First-principles data

PBEsol+U gives cubic RbKNaCuF6 (F-43m) (remark: doubtful: it includes the strain energy of another functional's geometry) a ΔH_mix relative to K2NaCuF6 (Fm-3m) and Rb2NaCuF6 (Fm-3m) of 1.352 meV atom⁻¹.